{"compound": "a 5-atom Sb cluster on W(110), with half a layer of O in threefold hollows (2×1)", "system": "lowest form found, unreacted with the surface", "method": "DFT-PBEsol", "remark": "the same calculation in r2SCAN+rVV10 missed its lab check; a larger cell may hold a lower, longer shape; the flat form isn't level", "energy to remove one atom from the cluster as an isolated adatom [eV]": -0.08}